According to PBEsol, Cd6S2Te3Se (Cm) has a mean distance from Te to its 4 nearest neighbours of 2.772 Å and a mean distance from Se to its 4 nearest neighbours of 2.640 Å.
Experimentally, YN (Fm-3m) has a band gap of 1.5 eV. According to HSE06, yttrium nitride (P6_3/mmc) has a theoretical band gap of 1.68 eV.
At the PBEsol level, AuAg2Zn (I-4m2) shows a volume of 16.0 Å³/atom.
At the N12 level, half-Heusler HfRhBi shows a mean electron effective mass of 0.14 m_e.